Calculated properties

the gas-phase dissociative ionization e⁻ + LaCl2(SMe) → LaCl2 + SMe⁺ (rearranged) + 2 e⁻ by r2SCAN-D4//ωB97X-D3(BJ) (remark: not checked against measurements) -> thermodynamic threshold (T = 0 K) 11.60 eV
amorphous Si3N4 with 4.3 NH2 and 4.3 NH per nm², reaction N-H* + Hf(NMe2)4 → N-Hf(NMe2)3* + HNMe2 (first ligand exchange), lateral cell area of 1.16 nm² by HSE06-D3(BJ)//r2SCAN+rVV10 (remark: r2SCAN+rVV10 missed its lab check on barriers; its edge-sharing tetrahedra may be unusually reactive; one patch of a glass that a learned potential made; the path ends above the lowest product, and the step's own rise may be far lower) -> overall energy barrier including desorption (largest rise from any state to a later one) 0.60 eV
gallium nitride (GaN), (F(N)–B(Ga)) defect complex, charge +1, spin 1/2, about C1 symmetry, nucleus: Ga with 4 N at 1.93 to 1.96 Å, 3.15 Å from the atom with the most spin by PBEsol on HSE06 geometries (remark: this charge is never the stable one) -> ⁶⁹Ga quadrupolar coupling constant C_Q 2.69 MHz, ∫(ρ↑ − ρ↓) dV over the atom's Voronoi cell 0.011 electrons
homoepitaxial Rh adatom layer on Rh(100), lateral cell area: 1.16 nm² by optB88-vdW//rev-vdW-DF2 (remark: not checked against measurements; at best metastable in rev-vdW-DF2; lies above a mixture of thinner and denser layers in rev-vdW-DF2) -> average formation energy per adsorbed species at 15.5 per square nanometre, referred to solid rhodium 0.14 eV
substitutional B on a threefold-coordinated Si site with three Si neighbors near the HfSiO4/Si(001) interface, depth 0.6 Å in the Si, lower (001) face against HfSiO4, interface 2 by HSE06 (remark: one site in one model; shallow levels aren't counted) -> thermodynamically stable charge state with the Fermi level at the Si valence band maximum 0.00 e, stable charge state at the Si CBM -1 e
Ti-for-Si substitution near the Si4O5N2/Si(001) interface, 3.1 Å from interface 1 on the Si side by HISS (remark: one site in one model) -> thermodynamic charge-state transition energy (0/-1) from the top of the silicon valence band 0.87 eV
a-SiO2 surface with an areal OH density of 4.1 × 10¹⁴ cm⁻², reaction O-H* + O-B(NMe2)2* → (O)2B(NMe2)* + HNMe2 (later ligand exchange; following O-H* + B(NMe2)3 → O-B(NMe2)2* + HNMe2; the grafted B is bonded to one O of the surface), lateral cell size 1.45 nm² by HSE06-D3(BJ)//r2SCAN+rVV10 with a ωB97M-V cluster correction (remark: r2SCAN+rVV10 missed its lab check on barriers; one patch of a glass that a learned potential made) -> reaction barrier 0.61 eV, reverse energy barrier from the product state before desorption 0.94 eV
adsorbate-free W (110) facet, surface W atom (bonded to 10 W, and to N of the adsorbate; 0.2 Å above the adsorbate-free surface's top heavy atom; one of 3 alike) beside intact adsorbed Hf(NEtMe)4, adsorption density 0.67 nm⁻² by r2SCAN+rVV10 -> length of the shortest tungsten–tungsten bond 2.74 Å, length of the longest tungsten–tungsten bond 3.25 Å, surface–adsorbate W–N bond length 2.36 Å
In2O3 (amorphous), In atom (bonded to 5 O at 2.03 to 2.37 Å), defect-free quenched configuration #6 by r2SCAN with semicore states (remark: such values missed their lab check, which had only other elements; a learned potential made the glass) -> QCC C_Q for In-115 -375 MHz
Si(100)-(2×1) fully covered by NH2–Si–Si–H dimers, all oriented the same way within the row, etch step (*Si)2(*SiH)Si(NH2) + HCl(g) → (*Si)2SiCl(NH2) + *SiH2 (HCl breaking the Si-Si dimer bond), 1.18 nm² slab model by r2SCAN+rVV10 (remark: this method missed its lab check on barriers; a higher saddle may lie on the way) -> relative TS energy (separated reactants = 0) 0.54 eV, energy barrier for the reverse reaction 1.64 eV
non-crystalline In–Ga–Zn oxide with [In]:[Ga]:[Zn] = 1:4:1, Ga atom (bonded to 4 O; 2.29 Å from the defect) at interstitial H (charge +1; as a hydroxyl; nearest metals Ga at 2.3 Å, Ga at 2.4 Å, Zn at 2.5 Å, Zn at 2.6 Å and Ga at 3.1 Å) by LAK on r2SCAN geometries (remark: such values missed their lab check; a learned potential made the glass; the sign means little, as η is near 1) -> ⁷¹Ga QCC (C_Q) 10.9 MHz
CH3CH2O adsorbate on Mo(110) precovered with ethylcyclopentadienyl at an areal density of 2.3 nm⁻², lateral cell area: 1.75 nm² by optB88-vdW//rev-vdW-DF2 (remark: the same calculation in rev-vdW-DF2 missed its lab check on clean surfaces; the clean surface's cell may differ in width) -> adsorption energy relative to that on the clean surface (positive = destabilized) 0.18 eV